Simulation summary

| crystal | symmetry | functional | remark | ΔE$_{mix}$ vs. P4/mmm SrCa$_{2}$NSb and P4/mmm SrBa$_{2}$NSb [meV per atom] |
|---|---|---|---|---|
| ordered SrBa$_{1.5}$Ca$_{0.5}$NSb | Fmmm, no. 69 | HSE06 | doubtful: it includes the strain energy of another functional's geometry | 18.60 |